First-principles data

Q: What does r2SCAN+rVV10 give for the ligand transfer F* + SiBr4 → Br* + SiFBr3, which hands Br to a top Hf atom (originally bonded to 6 F) on (100) HfF4 (1.52 nm² cell) (remark: this method missed its lab check on barriers; a more strongly bound state lies off this path; the product has a lower form)?
A: The effective barrier including desorption, defined as the largest rise from any state to a later state is 0.82 eV.

Task: estimate the r2SCAN-D4/SMD//B3LYP-D4 result for Si–N bond cleavage by H3PO4 together with H3O⁺ in the silicon nitride cluster model Si(NHSiH3)2(NH2)-NH2 in aqueous solution (3 further explicit waters, etchant at 1 mol/L, its parts already together, associative path) (remark: this method missed its lab check; the change with temperature is unreliable; ωB97M-V's Si-N barriers are far below those from measured etch rates).
Answer: per-bond log10 TST rate (rate in s⁻¹) for 1 M preassociated etchant at T = 80 °C 9.1 and per-bond log10 TST rate (rate in s⁻¹) for 1 M preassociated etchant at T = 160 °C 10.0

Q: What does RPBE on rescaled r2SCAN geometries give for the bound vacancy–boron pair in hafnium (No. 194) (vacancies in equilibrium, under 1 bar each of B2H6 and H2, if no compound forms) (remark: not checked against measurements; a site further from the vacancy may bind it more; beyond the dilute limit, so only a formal value)?
A: The log10 of the equilibrium concentration of dissolved B in atoms per host atom at 800 °C is -1.8.

Q: What does DFT-HSE06 give for Au at a substitutional site adjacent to S at a substitutional site (AuSi–SSi) in diamond cubic silicon (No. 227) (charge +1, spin 1, about C3v symmetry, nucleus: Si with 4 Si at 2.35 to 2.36 Å, 5.93 Å from the atom with the most spin, mean of 6 alike) (remark: the ground state is unsure; the isotropic part lacks core polarization)?
A: The ²⁹Si A-tensor principal component of least magnitude is -8.59 MHz, the median-magnitude eigenvalue of A(²⁹Si) is -8.91 MHz and the ²⁹Si principal hyperfine coupling constant of largest magnitude is -15.8 MHz.

Task: estimate the DFT-r2SCAN result for substitutional Co on Ti sites at the (113) twin boundary of C54-TiSi2 (substituting for Ti 1.2 Å from the boundary plane, one solute atom per 0.72 nm², with a the shortest axis and c the longest) (remark: not checked against measurements).
Answer: segregation energy E_seg (zero: solute substituting in bulk TiSi2, negative: bound) -1.83 eV

Q: What does HSE06 on r2SCAN+rVV10 geometries give for SrZrO3 (perovskite, 8 f.u. cell, 1 Zn in place of Zr, 2 La in place of Sr) (lowest arrangement found, stress-free, space group P1) (remark: not checked against measurements)?
A: The calculated bandgap is 4.7 eV.

Q: What does r2SCAN+rVV10 give for a Cl atom (bonded to B) of intact adsorbed BCl3 on clean cubic TaN(100) in a distorted geometry (coverage 0.65 per nm²) (remark: the thin slab distorts; the surface is metastable, as it has a lower form; a bond of the surface opens)?
A: The d_Cl-B is 1.81 Å and the Δz above the uppermost heavy atom of the adsorbate-free surface is 2.8 Å.

Q: What does r2SCAN+rVV10 on rev-vdW-DF2 geometries give for an ordered monolayer of the carboxylic acid C19H38O2 (R-COOH → RCOO* + H*, R = octadecyl, H* on a surface anion) on uncoated AlN(10-10) substrate (3.24 molecules per nm², 1 per cell) (remark: this kind of calculation missed its lab check; such changes were mostly too negative)?
A: The Φ_coated − Φ_uncoated (step in E_vac at zero band bending) is -1.50 eV.

Task: estimate the r2SCAN (VASP) result for iridium on a silver site at a coherent twin boundary (CTB) on (111) in silver (No. 225) (remark: this method missed its lab check).
Answer: change in fault energy per 1% of sites, estimated for a dilute random solid solution 1.2 mJ/m²

Task: estimate the r2SCAN on HSE06 geometries result for Al on Y's site in cubic Y2O3 (Ia-3) (charge +2, spin 1, on the Y site with 6 O at a mean 2.28 Å, about C2 symmetry, nucleus: O with 4 Y at 2.22 to 2.38 Å, 2.74 Å from the atom with the most spin, mean of 2 alike).
Answer: integrated spin magnetization in the atom's Voronoi volume 0.104 electrons

Task: estimate the r2SCAN+rVV10 result for the reaction O-H* + O-Zr(NEt2)3* → (O)2Zr(NEt2)2* + HNEt2 (later ligand exchange; following O-H* + Zr(NEt2)4 → O-Zr(NEt2)3* + HNEt2; the grafted Zr is bonded to two O of the surface) on hydroxylated monoclinic ZrO2(-111), with 4.5 bridging OH per nm² (1.33 nm² cell) (remark: charges from the smooth valence density).
Answer: Bader charge QB (reacting O, TS) -1.31 e, Bader charge QB (reacting H, TS) 0.57 e and Bader charge QB (reacting N, TS) -1.26 e

Q: What does r2SCAN+rVV10//rev-vdW-DF2 give for the surface reaction CH3OH* → CH3O* + H* over Ru(0001) at a chd coverage of 1.9 per nm² (1.59 nm² cell, chd: 1,3-cyclohexadiene) (remark: the same calculation in rev-vdW-DF2 missed its lab check on clean surfaces' barriers; any barrier to entering the layer is left out)?
A: The transition-state energy referenced to the vapour-phase reactant is -0.09 eV.